Q: What does transition-state theory on optB88-vdW//r2SCAN+rVV10 (no better than guessing on published processes) give for the initial uptake of Mo(C6H6)2 with no inhibitor on clean platinum (111) versus OH-terminated amorphous SiO2 (4.1 OH/nm²) (precursor gas at 10 Pa) (remark: r2SCAN+rVV10 missed its lab check on sticking probabilities; first steps on ideal surfaces, not a film's selectivity; one patch of a glass that a learned potential made; the limits are for a further step that takes 1 s or no time; the slab has a lower form; this approach missed its lab check on selectivity; uptake on Pt(111) may be too high; uptake on SiO2 may be too low)?
A: The lower limit of the common logarithm of the Pt(111)-to-SiO2 uptake-rate ratio at 150 °C is 0.0, the lower limit of the common logarithm of the Pt(111)-to-SiO2 uptake-rate ratio at 250 °C is 0.5, the lower limit of the common logarithm of the Pt(111)-to-SiO2 uptake-rate ratio at 350 °C is 1.0, the log10(uptake rate on Pt(111) / uptake rate on SiO2) at 150 °C, upper limit is 3.4, the log10(uptake rate on Pt(111) / uptake rate on SiO2) at 250 °C, upper limit is 6.2 and the log10(uptake rate on Pt(111) / uptake rate on SiO2) at 350 °C, upper limit is 8.1.